First-principles data

Crystal	Symmetry	Case	Theory	Remark	Result	lab value
GeS2	Fdd2	Zn substituting for Ge (site 1 of 2), 1 in 12	HSE06	-	computed widest gap in the density of states around E$_{F}$ 2.851 eV; computed highest occupied to lowest unoccupied eigenvalue gap 2.851 eV	undoped GeS2 (phase not stated): band gap 3.4 eV
thortveitite-type Sc2Ge2O7	C2/m	Y substituting for Sc, 1 in 6	HSE06	-	computed widest gap in the density of states around E$_{F}$ 6.192 eV; computed highest occupied to lowest unoccupied eigenvalue gap 6.192 eV	-
tetragonal MoNiP$_{2}$Sr	I$\bar{4}$m2	-	BLYP	doubtful: it includes the strain energy of another functional's geometry	ΔE$_{f}$ -0.7 eV per atom	-
U2Ir2In	P4/mbm	(100) surface, 7.6 Å film	PBEsol	-	average nearest-neighbour interatomic distance 2.743 Å; extent of the slab's atomic coordinates along the surface normal 6.037 Å; separation of the closest pair of atoms 2.686 Å	-
monoclinic Hf$_{2}$Se$_{4}$TaTe$_{2}$	C2/m	sheet, 2L	HSE06+D3(BJ)	doubtful	work function 4.8 eV	-
tetragonal La$_{2}$Mg$_{5}$Y	I4/mmm	-	PBEsol	without LO-TO splitting	highest optical phonon frequency at Γ 227 cm-1	-
tetragonal AlCr$_{4}$(110) surface	I4/m	13.6 Å thick film	PBEsol	-	average nearest-neighbour interatomic distance 2.360 Å; extent of the slab's atomic coordinates along the surface normal 12.55 Å; separation of the closest pair of atoms 2.116 Å	-
tetragonal Al$_{5}$In(110) surface	P4/mmm	6.3 Å thick film	r²SCAN+rVV10	doubtful	work function 4.5 eV	-
tetragonal AgPt$_{5}$Si	P4/mmm	-	PBEsol	-	average DOS within approximately ±0.4 eV of the Fermi level 0.726 states/eV per atom	-
CuAl4	I4/mmm	neutral Al-on-Cu antisite, 25-atom cell	r2SCAN	-	mean outward relaxation of the nearest neighbours around the defect 0.039 Å; maximum displacement of a host atom from its unrelaxed position 0.085 Å	-
tetragonal CCaRu	P4/nmm	-	HSE06	-	average DOS within approximately ±0.4 eV of the Fermi level 0.247 states/eV per atom; G$_{VRH}$ 42.64 GPa; Hill Young's modulus E$_{H}$ 104.6 GPa; c$_{13}$ 12.81 GPa; c$_{33}$ 70.54 GPa; c$_{44}$ 15.79 GPa	-
rhombohedral NaRhSe$_{2}$	R$\bar{3}$m	Co at the Rh position, 1-in-7 replacement	PET-OMat-S (machine-learned potential)	-	substitution energy 0.5 eV	-
trigonal AsGa$_{6}$N$_{5}$	P31m	-	HSE06	-	computed energy gap 2.1 eV	-
Mg3Y3Ag2Zn	P31m	neutral Zn-on-Ag antisite, 27-atom cell	r2SCAN	-	mean outward relaxation of the nearest neighbours around the defect -0.013 Å; maximum displacement of a host atom from its unrelaxed position 0.025 Å	-
Li2CuAsS4	I-42m	O substituting for S, 1 in 20	HSE06	doubtful: a label or description may not fit the structure that was computed	average distance from the dopant site to its 4 nearest neighbors 2.154 Å	-
LaFeO3	R-3c	(11-20) surface, 5.4 Å film	r2SCAN	doubtful: it includes the strain energy of another functional's geometry	surface energy 0.9 J m-2	-